First-principles data

DFT-LDA run on hexagonal ordered Ta₀.₅Nb₀.₅N(11-20) surface in P-6m2, no. 187, 7.3 Å thin film finished: E_surf = 3.50 J/m^2
DFT-LDA run on orthorhombic Cu5 Mg3(010) surface in Amm2, no. 38, 17.9 Å thin film (remark: doubtful: it includes the strain energy of another functional's geometry) finished: E_surf = 1.73 J/m^2
DFT (PBE) run on Rb2NiTe2 in Immm, (010) surface, 8.2 Å film finished: E_surf = 0.28 J/m^2
revPBE run on orthorhombic P1 V1 Zr1(100) surface in Pnma, no. 62, 6.6 Å thin film (remark: doubtful: it includes the strain energy of another functional's geometry) finished: E_surf = 2.29 J/m^2
PW91 run on orthorhombic Ge1 Si1 Ti1(100) surface in Fdd2, no. 43, 3.7 Å thin film (remark: doubtful: it includes the strain energy of another functional's geometry) finished: E_surf = 1.51 J/m^2
Stillinger-Weber (force field) run on Cd5S3Se2 in R3m, (11-20) surface, 8.4 Å film finished: E_surf = 0.85 J/m^2
revPBE run on BiCuSeO in P4/nmm, (100) surface, 7.9 Å film (remark: doubtful: it includes the strain energy of another functional's geometry) finished: E_surf = 0.22 J/m^2
PBE+D3(BJ) run on Li2O in Fm-3m, (111) surface, 7.9 Å film finished: E_surf = 1.04 J/m^2
MACE-MPA-0 (machine-learned potential) run on WC-type NbN(11-20) surface, 5.9 Å thin film finished: E_surf = 2.38 J/m^2
PET-OMAD-S (machine-learned potential) run on orthorhombic P1 Ru2(010) surface in Pnma, no. 62, 7.7 Å thin film finished: E_surf = 2.38 J/m^2
PBE+D3(BJ) run on trigonal ordered HgSe₀.₅Te₀.₅(11-20) surface in P3m1, no. 156, 6.7 Å thin film (remark: doubtful: it includes the strain energy of another functional's geometry) finished: E_surf = 0.25 J/m^2
vdW-DF-cx run on rhombohedral As1 Bi1 Ga2(11-20) surface in R3m, no. 160, 6.4 Å thin film (remark: doubtful: it includes the strain energy of another functional's geometry) finished: E_surf = 0.54 J/m^2
PET-OMAD-S (machine-learned potential) run on rock-salt ScBi in Fm-3m, (110) surface, 12.6 Å film finished: E_surf = 0.99 J/m^2
DFT (PBE) run on orthorhombic Cd1 Pb3 Rh2(110) surface in Fmm2, no. 42, 10.0 Å thin film finished: E_surf = 0.74 J/m^2
rSCAN run on WAlN2 in P3m1, (11-20) surface, 7.4 Å film (remark: doubtful: it includes the strain energy of another functional's geometry) finished: E_surf = 1.36 J/m^2
DFT-LDA run on CaSn in Cmcm, (010) surface, 5.6 Å film finished: E_surf = 0.51 J/m^2
WC run on cubic Au1 Ga1 Li2(110) surface in F-43m, no. 216, 10.9 Å thin film (remark: doubtful: it includes the strain energy of another functional's geometry) finished: E_surf = 0.93 J/m^2
DFT-LDA run on AgInCuSn in Pmn21, (100) surface, 4.1 Å film (remark: doubtful: it includes the strain energy of another functional's geometry) finished: E_surf = 0.89 J/m^2
DFT (PBEsol) run on tetragonal Hf3 Si2(100) surface in P4/mbm, no. 127, 7.0 Å thin film finished: E_surf = 2.59 J/m^2
r2SCAN meta-GGA run on RuRhAgAl in F-43m, (110) surface, 8.7 Å film (remark: doubtful: it includes the strain energy of another functional's geometry) finished: E_surf = 1.74 J/m^2
MACE-MPA-0 (machine-learned potential) run on S-MgCuAl₂(001) surface, 14.2 Å thin film finished: E_surf = 1.17 J/m^2
DFT (PBE) run on orthorhombic ordered Ta₀.₅Nb₀.₅Sb(100) surface in Imm2, no. 44, 3.7 Å thin film (remark: doubtful: it includes the strain energy of another functional's geometry) finished: E_surf = 1.17 J/m^2
SevenNet-0 (machine-learned potential) run on hcp Cu(0001) surface, 22.7 Å thin film finished: E_surf = 1.30 J/m^2 [lab value: Cu (Fm-3m): mean surface energy 1.725 J/m²]
DFT (PBE) run on rhombohedral ordered InP₀.₅Sb₀.₅(11-20) surface in R3m, no. 160, 6.7 Å thin film finished: E_surf = 0.42 J/m^2